DFT results

Calculations on a sheet of SnSSe (+2.4% biaxial strain in its plane) with rev-vdW-DF2 (remark: doubtful) yield an E_vac − E_VBM of 6.41 eV.
With HSE06, we obtain for a nanosheet of CoCl2 an E_vac − E_VBM of 7.82 eV.
With PBEsol, we obtain for a sheet of HgPSeS2 an E_vac − E_VBM of 5.93 eV.
With MS2, we obtain for a sheet of Hf3ZrSSe7 an E_vac − E_VBM of 5.75 eV.
Calculations on a sheet of In3GaTe2Se2 with PBEsol (remark: doubtful) yield an E_vac − E_VBM of 5.63 eV.
With RPBE, we obtain for a sheet of WSeTe (remark: doubtful) an E_vac − E_VBM of 4.50 eV.
With HSE03, we obtain for a nanosheet of Bi2InSbTe6 (remark: doubtful) an E_vac − E_VBM of 5.41 eV.
With r2SCAN, we obtain for a nanosheet of WMoSe4 (same cell size and shape as WMoS4) an E_vac − E_VBM of 5.24 eV.
Calculations on a sheet of BiSbSe3 with r2SCAN (remark: doubtful) yield an E_vac − E_VBM of 5.93 eV.
Calculations on a nanosheet of Bi2Br3I3 (ΔL/L_0 = +4.8% along the in-plane direction orthogonal to a shortest lattice vector, other dimensions clamped) with PBE (remark: doubtful) yield an E_vac − E_VBM of 6.83 eV.
With PBEsol, we obtain for a nanosheet of Mo3Se2S4 an E_vac − E_VBM of 5.74 eV.
With PBEsol, we obtain for a nanosheet of Bi2Te2Se (under an in-plane biaxial strain of +2%) an E_vac − E_VBM of 5.57 eV.
With PBEsol, we obtain for a sheet of PbCl2 (on the lattice of PbBr2) an E_vac − E_VBM of 7.18 eV.
With HSE06@PBE, we obtain for a nanosheet of Ga6Te3SeS2 (remark: doubtful) an E_vac − E_VBM of 5.75 eV.
Calculations on a nanosheet of WSe2 with PBEsol yield an E_vac − E_VBM of 5.14 eV.
With revPBE, we obtain for a nanosheet of SnGeS2Se2 an E_vac − E_VBM of 5.80 eV.